First-principles data

According to DFT-r2SCAN, O substituting for S (next to 4 Sn and 2 Sr) in SrSnS2 [Pmc21] (1 in 16) (remark: doubtful: it includes the strain energy of another functional's geometry) has a ΔE_sub of -1.0 eV.

According to DFT-PBEsol, an As dopant on a Se site (site 2 of 7) in GeGa4Se7 [Pc, No. 7] (1 out of 28) has a ΔE_sub of 1.6 eV.

At the DFT-PBEsol level, a Zr dopant on a Ca site (10-fold site) in Ca3SiO [Imma, No. 74] (1 out of 18) shows a ΔE_sub of 1.5 eV.

According to DFT-PBEsol, an O dopant on a C site in Nb2C [P-3m1, No. 164] (1 out of 9) has a ΔE_sub of -2.1 eV.

At the DFT-r2SCAN level, Nb substituting for Sc in ScTe [P63/mmc] (1 in 16) shows a ΔE_sub of 2.7 eV.

At the SG4 level, a Rh dopant on an Y site in Y2C3N6 [P-1, No. 2] (1 out of 6) shows a ΔE_sub of 7.8 eV.

According to DFT (LDA), a Ge dopant on a Ti site in B11 TiAu [P4/nmm, No. 129] (1 out of 16) (remark: doubtful: it includes the strain energy of another functional's geometry) has a ΔE_sub of 0.7 eV.

At the PET-MAD-S 1.6 (machine-learned potential) level, Cd substituting for In (site 2 of 2) in In2GaP3 [P21] (1 in 8) shows a ΔE_sub of 0.8 eV.

According to PET-MAD-S 1.6 (machine-learned potential), an Al dopant on a Ga site (site 5 of 8) in Ga8P2As5Sb [Pm, No. 6] (1 out of 16) has a ΔE_sub of -0.3 eV.

At the PET-MAD-S 1.6 (machine-learned potential) level, a Sb dopant on a Ge site in HfGe2SiO8 [C2/m, No. 12] (1 out of 4) shows a ΔE_sub of 2.2 eV.

According to r²SCAN+D3(BJ)-ATM+SOC, Bi substituting for Sn (site 3 of 3) in Sn4S4Se3Te [Cm] (1 in 8) (remark: doubtful: it includes the strain energy of another functional's geometry) has a ΔE_sub of 1.3 eV.

According to PET-OMat-S (machine-learned potential), an Al dopant on a Ni site (next to 4 Co, 4 Ir and 4 Ni) in MoIrCo3Ni3 [P-4m2, No. 115] (1 out of 12) has a ΔE_sub of -1.4 eV.

At the DFT-r2SCAN level, Pt substituting for Ta in C15 TaCo2 [Fd-3m] (1 in 8) shows a ΔE_sub of -1.1 eV.

At the SevenNet-l3i5 (machine-learned potential) level, a Cu dopant on a Zn site in Mg6IrZn [I4/mmm, No. 139] (1 out of 9) shows a ΔE_sub of -0.2 eV.

According to optB88-vdW, a Nb dopant on a Ru site in orthorhombic RuB2 (1 out of 8) (remark: doubtful: it includes the strain energy of another functional's geometry) has a ΔE_sub of -0.5 eV.

According to rev-vdW-DF2, a Ce dopant on a La site in La2Ni2GeAs [P-6m2, No. 187] (1 out of 8) (remark: doubtful: it includes the strain energy of another functional's geometry) has a ΔE_sub of 0.2 eV.

At the DFT-r2SCAN level, a Na dopant on a Mg site in wolframite-type MgWO4 (1 out of 4) shows a ΔE_sub of 4.7 eV.

At the BEEF-vdW level, a W dopant on a Mo site (site 1 of 2) in ZrTaMo2S8 [Pmm2, No. 25] (1 out of 4) shows a ΔE_sub of 0.1 eV.

According to AM05, a P dopant on a Sb site in SrCu2SnSb2 [P-3m1, No. 164] (1 out of 8) (remark: doubtful: it includes the strain energy of another functional's geometry) has a ΔE_sub of -0.3 eV.

At the r²SCAN+rVV10 level, Co substituting for Li (site 3 of 3) in β-Li3TaO4 [C2/c] (1 in 12) (remark: doubtful: it includes the strain energy of another functional's geometry) shows a ΔE_sub of 3.4 eV.

According to DFT-HSE06, a Te dopant on a P site in FePSe [P21/c, No. 14] (1 out of 12) (remark: doubtful: it includes the strain energy of another functional's geometry) has a ΔE_sub of 1.3 eV.

According to DFT-PBEsol, a S dopant on a Se site in Au3VSe4 [P-43m, No. 215] (1 out of 16) has a ΔE_sub of -0.2 eV.

According to r²SCAN+rVV10, a Be dopant on a Mg site in alpha-Mg3N2 (1 out of 24) has a ΔE_sub of 0.6 eV.

According to DFT-PBEsol, a Ge dopant on a P site in LaPS [Pnma, No. 62] (1 out of 8) (remark: doubtful) has a ΔE_sub of 1.0 eV.